Calculations on KAgPb₂I₆ [R3] with r2SCAN+rVV10 yield a Pb 6p electron count per atom (filled states) of 1.6, an I 5p electron count per atom (filled states) of 5.4 and a centre of gravity of the occupied I 5p states with respect to the top of the valence band of -1.64 eV.
Calculations on BaAuNpO₆ [C2] with r2SCAN shifted to the HSE06 gap yield a refractive index n (λ → ∞) of 2.11, an ε∞ of 4.47, a n(589 nm) of 2.23, a birefringence in the long-wavelength limit of 0.244, a birefringence at a wavelength of 589 nm of 0.268 and an absorption threshold for vertical transitions at α = 1 μm⁻¹ of 2.67 eV.